Calculated properties

Q: What does r2SCAN+rVV10 give for Ni2MnCl6 [P-31m]?
A: The formation enthalpy is -1.30 eV per atom.

Task: estimate the r²SCAN result for epsilon-Fe3N.
Answer: formation enthalpy 0.01 eV per atom

Q: What does r²SCAN give for L21 GdCu2In?
A: The formation enthalpy is -0.32 eV per atom.

Q: What does HSEsol give for Mg3Ti2O7 [P-1]?
A: The formation enthalpy is -3.07 eV per atom.

Q: What does HSE give for WICl2 [Amm2]?
A: The formation enthalpy is -0.63 eV per atom.

Q: What does r²SCAN give for RbCuSe2 [Cmcm]?
A: The formation enthalpy is -0.65 eV per atom.

Q: What does r²SCAN give for NiAl2 [Fm-3m]?
A: The formation enthalpy is -0.45 eV per atom.

Task: estimate the r²SCAN result for NbReTe [F-43m].
Answer: formation enthalpy 0.01 eV per atom

Q: What does r²SCAN give for Eu2TiWO6 [Fm-3m]?
A: The formation enthalpy is -3.01 eV per atom.

Q: What does r²SCAN give for KPtO(BO3) [P21/m]?
A: The formation enthalpy is -1.61 eV per atom.

Q: What does HSEsol give for Cs3SbSe3 [P213]?
A: The formation enthalpy is -1.08 eV per atom.

Q: What does r2SCAN+U give for MgFeO3 [R3]?
A: The formation enthalpy is -1.99 eV per atom.